Si0.5Ge0.5(100)-(2×1), with one F on each dimer atom, etch step H(g) → H (on the site's neighbour Si), with the surface's Si-Si parted (the first reaction of H• near the Si-Si back bond of (*Ge)(*GeF)(*Si)SiF), near the site: one Si that starts bonded to Si at 2.35, Si at 2.36, Si at 2.37 and Ge at 2.40 Å, 1.22 nm² cell / r2SCAN+rVV10 (remark: one random arrangement of the alloy) / Si–H distance of the newly created bond at the product geometry: 1.51 Å